Computed values

compound; case; functional; remark; quadrupole coupling C_Q of ¹⁷O [MHz]; field-gradient asymmetry η
a-InGaZnO4 obtained at a quenching rate of 270 K ps⁻¹; "O atom (bonded to 2 In and 1 Ga; 3.71 Å from the defect) at an O vacancy (charge +2; the missing O was bonded to 2 In and 1 Ga; nearest metals In at 2.6 Å, In at 2.6 Å, Zn at 2.8 Å, In at 2.9 Å and Ga at 3.1 Å)"; DFT-r2SCAN; "such values missed their lab check; a learned potential made the glass"; 4.29; 0.44